First-principles data

1. Y3AlO6 [No. 36]: an optimally tuned hybrid (PBE-based) SR exact-exchange weight from optimal tuning 27.1 %, spread of the Wannier function used for tuning 1.24 Å²
2. Sc6WO12 [R-3]: an optimally tuned hybrid (PBE-based) SR exact-exchange weight from optimal tuning 26.5 %, spread of the Wannier function used for tuning 1.10 Å²